Computed values

3C-silicon carbide, pair made of a carbon-on-silicon antisite and an aluminum-on-silicon substitution, 3C polytype, charge 0, spin 1/2, about Cs symmetry, nucleus: C with 4 Si at 1.88 to 1.89 Å, 2.98 Å from the atom with the most spin, mean of 2 alike by DD-PBE0 on HSE06 geometries -> ¹³C Fermi contact term a 7.67 MHz, b(¹³C) (where A∥ = a + 2b) 5.86 MHz, net unpaired spin inside the atomic Voronoi polyhedron 0.052 electrons
cubic diamond (carbon), pair made of substitutional tin and substitutional oxygen, charge +1, spin 1/2, about Cs symmetry, nucleus: C with 4 C at 1.53 to 1.55 Å, 2.32 Å from the atom with the most spin, mean of 2 alike by DD-PBE0 on HSE06 geometries -> ¹³C Fermi contact term a 38.1 MHz, b(¹³C) (where A∥ = a + 2b) 5.46 MHz, net unpaired spin inside the atomic Voronoi polyhedron 0.043 electrons
monoclinic HfO2 [P21/c], C on O's site next to interstitial Cu, charge 0, spin 1/2, on the O site with 4 Hf at a mean 2.20 Å, about C1 symmetry, nucleus: C with 1 Cu at 1.87 Å and 4 Hf at 2.20 to 2.33 Å, part of the defect and with the most spin by HSE06 -> ¹³C Fermi contact term a 38.2 MHz, b(¹³C) (where A∥ = a + 2b) 53.5 MHz, net unpaired spin inside the atomic Voronoi polyhedron 0.621 electrons, l = 0 projected spin population in the atom's PAW sphere 0.016 electrons, p contribution to the site's PAW-sphere spin magnetisation 0.303 electrons
α-alumina, pair made of a hafnium-on-aluminum substitution and a carbon-on-oxygen substitution, charge 0, spin 1/2, about C1 symmetry, nucleus: C with 3 Al at 1.91 to 2.01 Å and 1 Hf at 2.05 Å, part of the defect and with the most spin by DD-PBE0 on HSE06 geometries -> ¹³C Fermi contact term a 52.7 MHz, b(¹³C) (where A∥ = a + 2b) 65.0 MHz, net unpaired spin inside the atomic Voronoi polyhedron 0.747 electrons
c-boron nitride, pair made of an oxygen-on-nitrogen substitution and a carbon-on-boron substitution, charge +1, spin 1/2, about C3v symmetry, nucleus: C with 3 N at 1.44 Å, part of the defect and with the most spin by DD-PBE0 on HSE06 geometries -> ¹³C Fermi contact term a 202 MHz, b(¹³C) (where A∥ = a + 2b) 86.2 MHz, net unpaired spin inside the atomic Voronoi polyhedron 0.683 electrons